First-principles data

r²SCAN+rVV10 with HSE06 band edges predicts that fcc copper(110) deposited on β-Zr2N2S(10-10) (remark: this method failed a lab check: a barrier's change between two metals on one substrate) has an electron barrier height of 0.130 eV and a hole barrier height of 1.30 eV.
r2SCAN meta-GGA predicts that double perovskite Ca3TeO6 has a cell volume per atom of 13.0 A^3/atom.
HSE06 with spin-orbit coupling where it matters, at 300 K predicts that Ca3AsBr3 (#221) has a hole density-of-states effective mass (HSE06) of 0.77 mₑ.
r²SCAN+rVV10 predicts that face-centered cubic silver(100)/hexagonal SrAs(10-10) (remark: this method failed a lab check: work of separation) has an interfacial work of separation of 1.32 J/m².
r²SCAN+rVV10 gives tetragonal terbium oxytelluride (101)/cubic silicon(100), lattice match 4 an interfacial work of separation of 1.03 J/m², a minimum interfacial distance of 1.71 angstrom and an interfacial dipole energy of -2.77 eV.
r²SCAN+rVV10 gives layered perovskite Ca3Ti2O7(100)/rhombohedral cadmium cyanamide (01-12) an interfacial work of separation of 0.757 J/m², a minimum interfacial distance of 2.35 angstrom and an interfacial dipole energy of -1.07 eV.
r²SCAN+rVV10 gives Ru(0001) on PbF2(111) (fluorite structure) (remark: this method failed a lab check: a work of adhesion's change between two substrates) an interfacial work of separation of 0.900 J/m², a work of adhesion (capped at twice the metal surface energy) of 0.902 J/m² and a Young–Dupré contact angle of 136 deg.
r²SCAN+rVV10 with HSE06 band edges predicts that ruthenium(0001) deposited on strontium molybdate (112) has an electron barrier height of 1.00 eV.